Calculations on the (100) surface plane of half-Heusler BiCePd with RPBE yield a RPBE-calculated hydrogen adsorption energy ΔE_H* of 0.10 eV.

With RPBE, we obtain for MoB-type tungsten monoboride a RPBE-calculated hydrogen adsorption energy ΔE_H* of -0.406 eV.

Calculations on the (100) surface of TiCoNi2 (Amm2) with RPBE yield a RPBE-calculated hydrogen adsorption energy ΔE_H* of -0.66 eV, a RPBE-calculated sulfur adsorption energy ΔE_S* of -2.30 eV and a ΔE_H* − ΔE_S* (RPBE) of 1.63 eV.

With RPBE, we obtain for the (111) surface plane of GeNiSi (F-43m, cubic) a RPBE-calculated hydrogen adsorption energy ΔE_H* of -0.10 eV.

With RPBE, we obtain for the (0001) surface plane of In<sub>2</sub>NTi<sub>2</sub> (R-3m, rhombohedral) a RPBE-calculated hydrogen adsorption energy ΔE_H* of 0.25 eV, a DFT-RPBE OH adsorption energy of -0.001 eV and a DFT-RPBE adsorption energy of atomic hydrogen minus that of OH of 0.26 eV.

With RPBE, we obtain for the (101) surface plane of B<sub>2</sub>NiSc (Pnma, orthorhombic) (slab: large) a RPBE-calculated hydrogen adsorption energy ΔE_H* of -0.97 eV, a RPBE-calculated sulfur adsorption energy ΔE_S* of -2.079 eV and a ΔE_H* − ΔE_S* (RPBE) of 1.10 eV.

With RPBE, we obtain for the (010) surface plane of B<sub>2</sub>C<sub>6</sub>Ca (Fmm2, orthorhombic) a RPBE-calculated hydrogen adsorption energy ΔE_H* of 0.00 eV.

Calculations on the (100) surface plane of BeTe<sub>4</sub>Zn<sub>3</sub> (P-43m, cubic) with RPBE (remark: relaxed again to a volume 8% larger than its try's) yield a RPBE-calculated hydrogen adsorption energy ΔE_H* of 1.16 eV.

Calculations on the (010) surface plane of zirconium monogermanide (Cmcm, orthorhombic) with RPBE yield a RPBE-calculated hydrogen adsorption energy ΔE_H* of 0.35 eV.

With RPBE, we obtain for the (010) surface of Mg2Pd10H (Cmm2) a RPBE-calculated hydrogen adsorption energy ΔE_H* of -0.49 eV, a RPBE-calculated oxygen adsorption energy ΔE_O* of 1.21 eV and a ΔE_H* − ΔE_O* (RPBE) of -1.70 eV.

With RPBE, we obtain for the (001) surface plane of Be<sub>2</sub>Li<sub>3</sub>Pd<sub>3</sub> (P4mm, tetragonal) a RPBE-calculated hydrogen adsorption energy ΔE_H* of -0.42 eV, a RPBE-calculated sulfur adsorption energy ΔE_S* of -2.20 eV and a ΔE_H* − ΔE_S* (RPBE) of 1.78 eV.

Calculations on the (110) surface of BaRuGa3 (Cmcm) (slab: large) with RPBE yield a RPBE-calculated hydrogen adsorption energy ΔE_H* of -0.218 eV, a DFT-RPBE CO adsorption energy of -1.43 eV and a DFT-RPBE adsorption energy of atomic hydrogen minus that of CO of 1.21 eV.

Calculations on the (001) surface of TmFe2B2 (I4/mmm) with RPBE yield a RPBE-calculated hydrogen adsorption energy ΔE_H* of -0.71 eV.

Calculations on the (131) surface plane of Mn<sub>6</sub>N (C2/m, monoclinic) with RPBE (remark: relaxed again to a b axis 10% shorter than its try's) yield a RPBE-calculated hydrogen adsorption energy ΔE_H* of -0.55 eV, a RPBE-calculated nitrogen adsorption energy ΔE_N* of -1.43 eV and a ΔE_H* − ΔE_N* (RPBE) of 0.88 eV.

With RPBE, we obtain for the (001) surface plane of CuIn<sub>3</sub>Sb<sub>2</sub>Te<sub>2</sub> (P-4m2, tetragonal) (remark: relaxed again to a volume 9% larger than its try's) a RPBE-calculated hydrogen adsorption energy ΔE_H* of 1.34 eV.

Calculations on the (110) surface plane of chalcopyrite zinc tin antimonide with RPBE yield a RPBE-calculated hydrogen adsorption energy ΔE_H* of 0.15 eV, a DFT-RPBE CH<sub>3</sub> adsorption energy of 0.71 eV and a DFT-RPBE adsorption energy of atomic hydrogen minus that of CH<sub>3</sub> of -0.56 eV.